r²SCAN run on amorphous In-Ga-Zn oxide (In:Ga:Zn = 1:1:4), In atom (bonded to 5 O; 3.86 Å from the defect) at interstitial H (charge +1; as a hydroxyl; nearest metals Zn at 2.3 Å, Ga at 2.5 Å, Zn at 2.5 Å, In at 2.6 Å and Zn at 2.9 Å) (remark: not checked against measurements; a learned potential made the glass; includes a lasting rearrangement of the glass; without the cell's charged background, about 0.2 eV higher per unit of positive charge; with the core hole its sign may differ) finished: initial-state In 1s core-level binding energy shift relative to the In average in the defect-free film = 0.36 eV, ΔE_B(In 1s, initial state) with respect to the same site in the defect-free cell = 0.09 eV
rev-vdW-DF2//r²SCAN+rVV10 run on benzotriazole adsorbed on amorphous SiO2 with 2.1 OSiMe3 and 2.1 OH per nm², coverage 0.69 per nm², intact (remark: not checked against measurements; distant slab atoms move, so it may depend on the cell's size; one small patch, and a learned potential made the glass; the surface is metastable, as it has a lower form) finished: E_ad (negative values indicate attraction to the surface) = -0.81 eV
rev-vdW-DF2 run on β-Si3N4(0001) surface terminated with 6.0 NH2 and 6.0 NH per nm², band of the N-H stretch of weakly hydrogen-bonded NH bonded to Hf and Si (one mode per cell) at the reacting site after the step N-H* + Hf(NEtMe)4 → N-Hf(NEtMe)3* + HNEtMe, 1.5 nm² cell (remark: not checked against measurements; the product may have lower forms) finished: infrared intensity I_⊥ (per cell, field perpendicular to the surface plane) = 5.1 km/mol
PBEsol run on lanthanum-doped wurtzite GaN (8.33% of cation sites), (0001) film at +2% biaxial strain, one quasi-random Ga44La4N48 cell (remark: not checked against measurements) finished: lattice parameter a = 3.318 Å, lattice constant c = 5.189 Å
RPBE ΔSCF on r²SCAN+rVV10 geometries run on clean (0001) surface of ruthenium, C atom (in C6H5CoO; bonded to O and Co, and to 3 Ru of the surface) of reacted CoCp(CO)2 (split into C6H5CoO (on Ru) and CO (on Ru)), coverage 0.99 per nm² (remark: not checked against measurements; other products may be lower) finished: C 1s core-level shift (CLS) referenced to gaseous CpCo(CO)₂ (C bonded to O and Co) after addition of the adsorbate-free substrate's work function = -2.47 eV
rev-vdW-DF2 run on otherwise clean Si(001)-2×1, band of the Sn-H stretch of SnH bonded to three Si (one mode per cell) at the reacting site before the step Cl* + H* → HCl(g) (at neighbouring atoms of two dimers in one row (Si-Cl and Sn-H)), 2.4 nm² cell (remark: not checked against measurements) finished: infrared intensity I_⊥ (per cell, field perpendicular to the surface plane) = 31 km/mol
r²SCAN ΔSCF on r²SCAN+rVV10 geometries run on clean (111) surface of rhodium, Ru atom (bonded to 4 O, and to Rh of the surface) of intact adsorbed RuO4, coverage 1.01 per nm² (remark: not checked against measurements; partly dissociated, with a bond stretched by over 18%; at best metastable, as a reacted form is lower; less sure for a transition metal in a compound) finished: shift in Ru 3d5/2 core ionisation energy (binding energy plus adsorbate-free surface work function) relative to ruthenium attached to 4 O in RuO4 gas = -8.71 eV, initial-state Ru 3d5/2 binding energy shift (vs. Ru bound to 4 O in gaseous RuO4, work function of the adsorbate-free surface added) = -4.34 eV, Ru 3d5/2 binding-energy shift due to final-state effects, relative to ruthenium bonded to 4 oxygen atoms in gaseous RuO4, after adding the work function of the surface without adsorbates = -4.37 eV
r²SCAN+rVV10 run on initially clean Al(100) after adsorption of 12.6 H atoms per nm², removal of one surface atom as Al(g), 1.27 nm² cell (remark: not checked against measurements; an upper bound) finished: removal energy at the easiest site found, with any ligands taken from the surface = 4.49 eV
HSE06 on r²SCAN geometries run on a-InGaZnO (In:Ga:Zn = 10:1:1), In atom (bonded to 5 O; 3.64 Å from the defect) at interstitial H (charge +1; as a hydroxyl; nearest metals In at 2.7 Å, In at 2.7 Å, In at 2.8 Å, In at 2.8 Å and In at 2.9 Å) (remark: such values missed their lab check, which had only other elements; a learned potential made the glass) finished: C_Q(¹¹⁵In) = 196 MHz
scalar-relativistic Hartree-Fock run on isolated neutral Ne–Bi diatomic system, lowest electronic state found, spin-unrestricted (remark: unlike r2SCAN's) finished: net number of unpaired spins at a separation of 0.25 Å = 3
r²SCAN+rVV10 run on Mo_5 on hydroxylated α-Al2O3(0001) (15.3 bridging OH nm⁻²), lowest form found, unreacted with the surface (remark: this method missed its lab check; rests on an intact structure that is metastable against reacting with the surface) finished: energy gain per atom on clustering of isolated adatoms (positive if clustering is favourable) = 2.30 eV, detachment energy of one atom to an isolated adatom = 3.70 eV, excess energy per atom relative to the bulk metal = 3.14 eV, binding energy per atom relative to free atoms (positive = bound) = 2.85 eV, fragmentation energy into adsorbed clusters of 3 and 2 atoms = 3.92 eV
HSE06 run on a Si vacancy near the interface of SiO2 on the polar faces of 4H-SiC, 3.8 Å into the 4H-SiC from interface 2, the C face, (000-1), of 4H-SiC against SiO2, at a site bonded to 4 C (remark: one site in one model; the defect moves or rebonds away from this site; this method missed its lab check; includes rebonding) finished: vertical 0-to--1 level measured from the valence band maximum of 4H-SiC = 3.08 eV, structural relaxation energy after vertical charging, q = 0 to q = -1 = 0.94 eV, vertical -1-to-0 level measured from the valence band maximum of 4H-SiC = 1.13 eV, structural relaxation energy after vertical charging, q = -1 to q = 0 = 1.01 eV, ΔQ (0/-1) = 9.6 amu^½ Å